First-principles data

## tetragonal neodymium copper silicide NdCu2Si2 in I4/mmm
r²SCAN results
imaginary part of the interband dielectric function at 3 eV: 14
imaginary part of the interband dielectric function at 5 eV: 9.7

## SrLaPdGe2 in C2/m
r²SCAN results
imaginary part of the interband dielectric function at 3 eV: 9.5
imaginary part of the interband dielectric function at 5 eV: 7.4

## orthorhombic intermetallic TiPt4Al3 in Pmma
r²SCAN results
imaginary part of the interband dielectric function at 0.5 eV: 77
imaginary part of the interband dielectric function at 0.75 eV: 49
imaginary part of the interband dielectric function at 1 eV: 42
imaginary part of the interband dielectric function at 1.25 eV: 33
imaginary part of the interband dielectric function at 1.5 eV: 27
imaginary part of the interband dielectric function at 2 eV: 20

## monoclinic Ni3Ta
r²SCAN results
imaginary part of the interband dielectric function at 3 eV: 25
imaginary part of the interband dielectric function at 5 eV: 11

## hexagonal intermetallic Nb6NiSn2 in P-62m
r²SCAN results
imaginary part of the interband dielectric function at 3 eV: 20
imaginary part of the interband dielectric function at 5 eV: 9.7

## rhombohedral intermetallic Ba2MgAg6Al in R-3m
r²SCAN results
imaginary part of the interband dielectric function at 0.5 eV: 74
imaginary part of the interband dielectric function at 0.75 eV: 59
imaginary part of the interband dielectric function at 1 eV: 34
imaginary part of the interband dielectric function at 1.25 eV: 25
imaginary part of the interband dielectric function at 1.5 eV: 20
imaginary part of the interband dielectric function at 2 eV: 9.3

## cubic barium nickel arsenide BaNi3As3 in Pm-3n
r²SCAN results
imaginary part of the interband dielectric function at 3 eV: 3.2
imaginary part of the interband dielectric function at 5 eV: 7.4

## Sr2Au2Al in C2/m
r²SCAN results
imaginary part of the interband dielectric function at 0.5 eV: 82
imaginary part of the interband dielectric function at 0.75 eV: 46
imaginary part of the interband dielectric function at 1 eV: 30
imaginary part of the interband dielectric function at 1.25 eV: 21
imaginary part of the interband dielectric function at 1.5 eV: 19
imaginary part of the interband dielectric function at 2 eV: 12

## tetragonal holmium titanium silicide HoTiSi in P4/nmm
r²SCAN results
imaginary part of the interband dielectric function at 0.5 eV: 19
imaginary part of the interband dielectric function at 0.75 eV: 19
imaginary part of the interband dielectric function at 1 eV: 19
imaginary part of the interband dielectric function at 1.25 eV: 24
imaginary part of the interband dielectric function at 1.5 eV: 17
imaginary part of the interband dielectric function at 2 eV: 20

## TmAl3 in Pm-3m
r²SCAN results
imaginary part of the interband dielectric function at 3 eV: 22
imaginary part of the interband dielectric function at 5 eV: 7.6

## monoclinic intermetallic Ba3Cu4Ga2 in C2/m
r²SCAN results
imaginary part of the interband dielectric function at 0.5 eV: 61
imaginary part of the interband dielectric function at 0.75 eV: 39
imaginary part of the interband dielectric function at 1 eV: 30
imaginary part of the interband dielectric function at 1.25 eV: 22
imaginary part of the interband dielectric function at 1.5 eV: 19
imaginary part of the interband dielectric function at 2 eV: 12

## K2TlAs in Pbcm
r2SCAN+rVV10 results
imaginary part of the interband dielectric function at 3 eV: 12
imaginary part of the interband dielectric function at 5 eV: 4.6

## tetragonal intermetallic Ta2NbRh9 in P4/mmm
r²SCAN results
imaginary part of the interband dielectric function at 0.5 eV: 11
imaginary part of the interband dielectric function at 0.75 eV: 25
imaginary part of the interband dielectric function at 1 eV: 46
imaginary part of the interband dielectric function at 1.25 eV: 33
imaginary part of the interband dielectric function at 1.5 eV: 31
imaginary part of the interband dielectric function at 2 eV: 48

## tetragonal intermetallic CaYMgAg in P4mm
r²SCAN results
imaginary part of the interband dielectric function at 0.5 eV: 74
imaginary part of the interband dielectric function at 0.75 eV: 51
imaginary part of the interband dielectric function at 1 eV: 28
imaginary part of the interband dielectric function at 1.25 eV: 15
imaginary part of the interband dielectric function at 1.5 eV: 9.7
imaginary part of the interband dielectric function at 2 eV: 8.4

## cubic zirconium tin telluride Zr6SnTe in Pm-3
r²SCAN results
imaginary part of the interband dielectric function at 3 eV: 14
imaginary part of the interband dielectric function at 5 eV: 8.2

## tetragonal intermetallic Lu2Pd2In in P4/mbm
r²SCAN results
imaginary part of the interband dielectric function at 3 eV: 9.8
imaginary part of the interband dielectric function at 5 eV: 6.3